Ba2Bi2O5 (space group P21/c), at 3 GPa by PBEsol -> CBM effective mass 0.54 m_e
SnSrN2O8 (space group C2/m) by SevenNet-l3i5 (machine-learned potential) -> heat of formation -0.9 eV per atom
VCo2Si2 (space group I4/mmm) by r2SCAN -> mass density 6.168 g/cm^3, avg. NN distance rNN 2.299 Å, cell parameter a 3.541 Å, c-axis lattice parameter 9.664 Å, average of the 16 shortest interatomic distances from the V site 2.871 Å
Ag2Pd5Zr (space group I4/mmm) by MACE-MPA-0 (machine-learned potential) -> lowest optical-branch frequency at the BZ center (negative for an imaginary mode) 86.64 cm-1